Computed values

We ran PBEsol+SOC on Ni2SnV (space group Fm-3m) (in the unit cell of NbNi2Sn) and found that its net magnetic moment μ is 0.26 Bohr magnetons per atom.

When Mn4Pt3Ni (space group P4/mmm) is calculated with r2SCAN, the net magnetic moment μ is 2.28 Bohr magnetons per atom.

When Sc3CoAu2 (space group P4/mmm) is calculated with PBEsol, the net magnetic moment μ is 0.08 Bohr magnetons per atom.

When Mg2MoO8Sc2W (space group C2/m) is calculated with HSE06 (remark: not the ground state; doubtful: a reported test of magnetic order or of stability may not show what is said of it), the net magnetic moment μ is 0.00 Bohr magnetons per atom.

We ran TASK on Br6CaMn (space group C2) and found that its net magnetic moment μ is 0.38 Bohr magnetons per atom.

When BaMnSb (space group P4/nmm) is calculated with r2SCAN (remark: not the ground state), the net magnetic moment μ is 1.36 Bohr magnetons per atom.

We ran B3PW91 on CrCuO2 (space group Cmcm) and found that its net magnetic moment μ is 0.00 Bohr magnetons per atom.

We ran PBEsol on CrO6Sn2Zn (space group R3) and found that its net magnetic moment μ is 0.33 Bohr magnetons per atom.